Calculated properties

Ba<sub>7</sub>Bi<sub>4</sub>O (C2/m, no. 12) / r²SCAN+rVV10 / electron m* at 5° relative to the a axis 0.59 mₑ / electron effective mass at 5° from the normal to the ab plane 2.2 mₑ / effective electron mass in the b direction 2.2 mₑ
TlCd<sub>3</sub>Cl<sub>7</sub> (C2/m, no. 12) / r²SCAN+rVV10 / effective electron mass in the b direction 0.45 mₑ / electron effective mass at 4° from the normal to the ab plane 0.68 mₑ / electron m* at 4° relative to the a axis 1.0 mₑ